According to HSE, MgSe (P42/mnm) (at 3 GPa) has a cell volume per atom of 25.7 Å³/atom.
According to MS2, Pb3ZnSTe3 (R3m, no. 160) (remark: doubtful: the gap is so narrow that the bands may be crossed or inverted) has a calculated Eg^dir of 0.579 eV.
At the MACE-MPA-0 (machine-learned potential) level, HfPtSn2S8 (C2/m, no. 12) shows a lowest ω_opt(Γ) (< 0 if imaginary) of 27.09 cm-1.
According to r²SCAN, HfSnO4 (P2_1/c, no. 14) has a unit-cell parameter a of 5.784 Å, a unit-cell parameter b of 4.797 Å, a unit-cell parameter c of 5.770 Å, a ρ of 8.093 g cm⁻³, a nearest-neighbor distance averaged over all atoms of 2.064 Å and a conventional-cell β of 112.2 °.
At the r²SCAN level, GaAlNP (P3m1) (-0.75% uniaxial strain along [11-20]) shows a cell volume per atom of 15.1 Å³/atom.
According to BEEF-vdW, BaCaPF (P4/nmm) has a formation energy of -2.20 eV per atom.
At the PET-OMat-S (machine-learned potential) level, Au3Al2GaSe6 (C2/m, no. 12) shows a cell volume per atom of 24.1 Å³/atom.
At the r2SCAN+D3(BJ) level, ordered Mg0.25Cd0.25Zn0.5Se (P3m1, no. 156) shows a cell volume per atom of 24.7 Å³/atom.
At the HSE level, strontium disilicide (SrSi2) (P6_3mc, no. 186) (cell parameters taken from BaSi2) shows a DOS within ~0.2 eV of EF of 0.109 states/eV per atom.
At the MACE-MPA-0 (machine-learned potential) level, Sc2CoRu2Ir (C2/m) shows a G_Hill of 59.99 GPa, a Hill Young's modulus EH of 162.4 GPa, a highest Gamma-point phonon wavenumber of the calculated cell of 282.3 cm-1, an energy relative to the composition-weighted average of Sc2Ru3Ir and Sc2Co3Ir in their R-3m forms of -3.135 meV/atom, a Poisson's ratio (Voigt–Reuss–Hill average) of 0.354 and a longitudinal wave speed cL in a polycrystal of 5.294 km s⁻¹.
According to PET-OMat-S (machine-learned potential), ordered IrNiGe0.5Si0.5 (P4mm, no. 99) has a cell volume per atom of 13.1 Å³/atom.
At the HSE level, CaIn2TiO6 (R3) shows a calculated band gap of 4.31 eV.
According to vdW-DF2, MgSiN2 (Cm) has a cell volume per atom of 11.1 Å³/atom.
At the DFT-LDA level, AgMgCuSe2 (P2/c, no. 13) shows a conduction-band effective mass of 0.31 m0.
At the GGA-PBEsol level, SrPdSi (P6_3/mmc, no. 194) (remark: without LO-TO splitting) shows a highest Γ-point phonon frequency of 312 cm-1.
According to GGA-PBEsol, Sn3Cu2In (P-6m2, no. 187) has a formation energy of 0.13 eV per atom.
According to r²SCAN, AlTiPt6 (P4/mmm, no. 123) has a formation energy of -0.85 eV per atom.
When AlAsO4 (P3121) is measured, the formation enthalpy is -1431.1 kJ/mol (298.15 K). According to GGA-PBEsol, aluminum arsenate (AlAsO4) (Cmmm, no. 65) has a formation energy of -2.02 eV per atom.
According to AM05, diiron carbide (Fe2C) (I4/mcm, no. 140) has a calculated band gap of 0.00 eV.
According to r²SCAN, Mg2BeSTe2 (Imm2, no. 44) (remark: doubtful) has a harmonic average of the effective mass of holes over crystal directions of 0.447 m0.
At the GGA-PBEsol level, HfZrIn (P4/nmm, no. 129) (remark: without LO-TO splitting) shows a highest Γ-point phonon frequency of 185 cm-1.
At the r²SCAN level, ZrPt2Cu (I4/mmm, no. 139) shows a formation energy of -0.89 eV per atom.
At the SCAN level, LiAgPb2Cl6 (R3, no. 146) shows a calculated band gap of 3.55 eV.
At the r²SCAN level, ordered CsNaSe0.5Te0.5 (P4mm, no. 99) shows a mean high-frequency relative permittivity of 3.857, a n_avg (long-wavelength limit, mean over directions) of 1.964 and a birefringence Δn (ne − no) of -0.017.